Calculated properties

vdW-DF2 predicts that benzaldehyde adsorbed on TiN(111), with a full layer of O in the places of the next N, and H on one O in three (adsorbed without dissociation, 1.08/nm²) (remark: an idealized termination; a bond of the surface opens) has a closest bonding distance of adsorbate O to surface Ti of 1.90 Å. rev-vdW-DF2 predicts that SiCl2OCH(CH3)2 adsorbed on Si/Ti-terminated Ti5Si3(0001) (remark: the program warned about an electronic state) has a shortest interfacial O–Ti bond, adsorbate O to surface Ti of 2.20 Å, a shortest interfacial Si–Ti bond, adsorbate Si to surface Ti of 2.58 Å, a shortest interfacial Cl–Ti bond, adsorbate Cl to surface Ti of 2.73 Å, a d_C–C of the adsorbed species of 1.52 Å, a C-O bond length of the adsorbed species of 1.47 Å and an O-Si bond length of the adsorbed species of 1.68 Å. r²SCAN+rVV10 gives the Mo(CO)₆ + bare rutile TiO₂(110) system (adsorbed without dissociation, 0.87/nm²) a closest bonding distance of adsorbate O to surface Ti of 2.55 Å and a largest change in Mo-C bond length on adsorption of 0.015 Å. rev-vdW-DF2 gives phenol adsorbed on bare C54-TiSi2(001) (coverage 0.64 per nm², intact) (remark: the thin slab distorts; the surface is metastable, as it has a lower form) a closest bonding distance of adsorbate O to surface Ti of 2.21 Å.